DFT results

r2SCAN+rVV10 gives a free-standing (001) film of 7 cation layers cut from polar orthorhombic (Pca21) ZrO2 (polar axis c, bare, faces named by its polarization as cut) (remark: not checked against measurements; the film left that phase as it relaxed, and what it became depends on the search) an excess stress per face along the cell's 5.06 Å edge (positive if tensile) of -0.07 N/m, an excess stress per face perpendicular to the cell's 5.06 Å edge (positive if tensile) of 5.38 N/m and a magnitude of the shear excess stress per face along the cell's 5.06 Å edge of 0.51 N/m.